First-principles data

Compound, Space group, Method, Remark, Formation energy [eV atom⁻¹]
GaAl2BN4, "I-4, no. 82", PET-MAD-S 1.6+D3(BJ) (machine-learned potential), -, -1.19
Bi4Se3SCl4, Pm, r2SCAN+D3(BJ), -, -0.80
V3Al, P4/mmm, DFT (LDA), doubtful: it includes the strain energy of another functional's geometry, -0.14
ordered Hf0.25Zr0.5Ti0.25N, "P-6m2, no. 187", DFT-r2SCAN, -, -1.83